compound; case; functional; result
aqueous [Hf(C5H9NO2)(OH)4(H2O)]; "octahedral, singlet, ligand bound by 1 carboxyl O, protonated at amine N; ligand, in any protonation state: L-prolinate"; ωB97M-V/SMD//B3LYP-D4 with no outer waters; "HOMO energy -10.421 eV; LUMO energy (may be a diffuse state) 0.727 eV; continuum-model energy of solvation -280.6 kJ/mol; magnitude of the dipole moment 27.49 D"
aqueous [Ru(C4H3O6)(OH)(H2O)2]; "octahedral, triplet, ligand bound by 1 alcohol O and 2 carboxyl O, protonated at alcohol O; ligand, in any protonation state: L-tartrate"; ωB97M-V/SMD//B3LYP-D4 with no outer waters; "HOMO energy -9.806 eV; LUMO energy (may be a diffuse state) -1.705 eV; continuum-model energy of solvation -222.4 kJ/mol; magnitude of the dipole moment 16.97 D"
[Ti(H3SiO4)(H2O)5]²⁺ in aqueous solution; "octahedral, doublet, ligand bound by 1 O, protonated at O ×3; ligand, in any protonation state: silicate"; ωB97M-V/SMD//B3LYP-D4 with no outer waters; "HOMO energy -9.116 eV; LUMO energy (may be a diffuse state) 0.267 eV; continuum-model energy of solvation -979.8 kJ/mol; dipole moment μ about the centre of mass 22.29 D"
Au(C3H2O4)(OH)²⁻ (aq); "linear, singlet, ligand bound by 1 carboxyl O; ligand, in any protonation state: malonate"; ωB97M-V/SMD//B3LYP-D4 with no outer waters; "HOMO energy -9.118 eV; LUMO energy (may be a diffuse state) 1.036 eV; continuum-model energy of solvation -795.5 kJ/mol; dipole moment μ about the centre of mass 18.01 D"